| formula | symmetry | functional | result |
|---|---|---|---|
| ZrSnSe$_4$ | P$\bar{3}$m1 | r2SCAN+D3(BJ) | lattice constant a 3.806 Å; lattice constant c 12.39 Å; density 5.619 g/cm³; mean distance to the nearest neighbour 2.700 Å; shortest distance from Se to its first shell of neighbours 2.694 Å; longest distance from Se to its first shell of neighbours 2.706 Å |
| MoNi$_2$Sn | Fm$\bar{3}$m | LDA (VWN) | net magnetic moment 0.16 μB/atom |